RuPt2Al4 (R-3m)
functional: r2SCAN
calculated band gap: 0.0 eV

BaLaNO (Pca21), (100) surface, 11.1 Å film
functional: HISS
electron affinity: 1.0 eV

Ga₈N₃As₄Sb (P3m1, #156)
functional: HSE06
density of states within about 0.4 eV of the Fermi level: 0.059 states/eV per atom

InAl2PSb2 (P3m1), (11-20) surface, 6.4 Å film
functional: HSE06
mean distance to the nearest neighbour: 2.552 Å
distance between the film's outermost nuclei: 5.244 Å
shortest distance between two atoms: 2.360 Å

TiCu₂Al (Fm-3m, #225), substitutional Ru on the Ti site, sublattice concentration 1/8
functional: HSE06
substitution energy: 1.7 eV

Y8Ge5Te (I-4), neutral C interstitial, 28-atom cell, from the pure elements
functional: r2SCAN
formation energy: 0.7 eV

Cs₂PdSeTe (Cm, #8), substitutional Br on the Te site, sublattice concentration 1/7
functional: HSE06
lattice constant a: 9.052 Å
lattice constant b: 11.01 Å
lattice constant c: 3.997 Å
mean distance from the doped site to its 2 nearest neighbours: 2.919 Å
change in volume per atom: -0.153 %

Ir₂Si (Pnma, #62), substitutional Ga on the Si site, sublattice concentration 1/8
functional: MS1
remark: doubtful: it includes the strain energy of another functional's geometry
substitution energy: 0.6 eV

BaLaCuS3 (P21/m), (010) surface, 8.1 Å film
functional: BEEF-vdW
remark: doubtful: it includes the strain energy of another functional's geometry
surface energy: 0.7 J/m²

SrPbHf2O6 (Amm2), Au substituting for Pb, 1 in 4
functional: HSE06
calculated widest gap near the Fermi level: 2.062 eV
calculated gap between filled and empty levels: 2.062 eV
net spin moment of the cell: 1 μB
largest spin moment on one atom: 0.548 μB

BaMgCu₂ (P6₃/mmc, #194), (10-10) facet, thickness t = 7.8 Å
functional: r2SCAN
mean distance to the nearest neighbour: 2.657 Å
distance between the film's outermost nuclei: 6.546 Å
shortest distance between two atoms: 2.454 Å

SrPd₂Bi (Pna2₁, #33), (010) facet, thickness t = 9.7 Å
functional: MS1
density of states within about 0.2 eV of the Fermi level: 0.511 states/eV per atom